DFT results

We ran ωB97M-V/SMD//B3LYP-D4 on the second intermediate in the aqueous cleavage of the Ge-N bond of GeF3-NH2 (a cluster model of the oxidised surface of a nitride of Ge) by F⁻ (3 further explicit waters, etchant at 1 mol/L, associative path; at this point: adduct) and found that its Wiberg bond index of the Ge–N bond to the leaving group is 0.73, its IAO partial charge of the central Ge is 1.81 e, its IAO charge on the leaving N is -0.90 e and its bond order (Wiberg) of the new Ge–O linkage is 0.79.